Hf2GeSiTe2 [Pccm] was studied in r2SCAN meta-GGA, where its mass density equals 8.44 g cm⁻³, its energy relative to competing phases equals 10 meV atom⁻¹, its cohesive energy equals 5.07 eV per atom and its density of states at the Fermi level equals 0.21 per eV per atom. Within r2SCAN meta-GGA, MnCoP4 [P2_12_12] is found to have a mass density of 5.15 g cm⁻³, an energy relative to competing phases of 91 meV atom⁻¹ and a cohesive energy of 4.02 eV per atom. Within r2SCAN meta-GGA, La2TaVO8 [Cm] is found to have a mass density of 6.78 g cm⁻³, an energy relative to competing phases of 95 meV atom⁻¹ and a cohesive energy of 6.91 eV per atom. Within r2SCAN meta-GGA, Y3O4F [Cc] is found to have a mass density of 5.00 g cm⁻³ and a cohesive energy of 6.92 eV per atom. SrNiCuP2 [I-4m2] was studied in r2SCAN meta-GGA, where its mass density equals 5.71 g cm⁻³, its energy relative to competing phases equals 51 meV atom⁻¹, its cohesive energy equals 4.16 eV per atom and its density of states at the Fermi level equals 0.30 per eV per atom. Cu12MgAl3S15Cl [R3m] was studied in r2SCAN meta-GGA, where its mass density equals 3.94 g cm⁻³, its energy relative to competing phases equals 39 meV atom⁻¹, its cohesive energy equals 3.92 eV per atom and its density of states at the Fermi level equals 0.76 per eV per atom. NaHoSe2 [R-3m] was studied in r2SCAN+rVV10, where its mass density equals 5.79 g cm⁻³ and its energy relative to competing phases equals -156 meV atom⁻¹. Within r2SCAN meta-GGA, Ni5Cu3Be4ZnAl [P4mm] is found to have a mass density of 7.23 g cm⁻³, an energy relative to competing phases of 39 meV atom⁻¹, a cohesive energy of 4.28 eV per atom and a density of states at the Fermi level of 0.38 per eV per atom. ScTiB4 [Pmmm] was studied in r2SCAN meta-GGA, where its mass density equals 4.07 g cm⁻³, its energy relative to competing phases equals 17 meV atom⁻¹, its cohesive energy equals 6.57 eV per atom and its density of states at the Fermi level equals 0.22 per eV per atom. cubic TiAl3 was studied in DFT (PBEsol), where its mass density equals 3.47 g cm⁻³, its energy relative to competing phases equals 35 meV atom⁻¹ and its density of states at the Fermi level equals 0.59 per eV per atom. Experimentally, TiAl3 (I4/mmm) has a density of 3.36 g/cm³. Within optB88-vdW, SbOCl [R-3] is found to have a mass density of 3.93 g cm⁻³ and an energy relative to competing phases of 41 meV atom⁻¹. As measured, SbOCl (P21/c) has a density of 4.31 g/cm³. BeSe [P6_3mc] was studied in r2SCAN+rVV10, where its mass density equals 4.28 g cm⁻³, its energy relative to competing phases equals -940 meV atom⁻¹ and its cohesive energy equals 4.23 eV per atom. Experiment gives BeSe (F-43m) a cohesive energy of 725 kJ/mol (heats of formation). Experiment gives BeSe (sphalerite, F-43m) a density of 4.315 g/cm³.